DFT results

Q: What does PW91 give for a LuF₃(112̄0) slab (space group P3̄m1, no. 164) (5.8 Å thick)?
A: The CBM depth below vacuum is 1.35 eV.

Q: What does PBE+D3(BJ) give for an isolated sheet of HfZr₂Se₆ (space group R3̄, no. 148) (number of layers: 1)?
A: The average nearest-neighbor distance ⟨dNN⟩ is 2.676 Å, the out-of-plane distance between the outermost atoms is 3.183 Å and the lattice parameter a is 6.488 Å.

Q: What does DFT-LDA give for Zn substituting for Cu in Sr2CuO4 (space group I4/mmm) (1 in 5)?
A: The substitutional energy is -0.56 eV.

Task: estimate the PBE+U result for TiGaO₃ (space group R3c, no. 161).
Answer: theoretical VBM–CBM gap 0.00 eV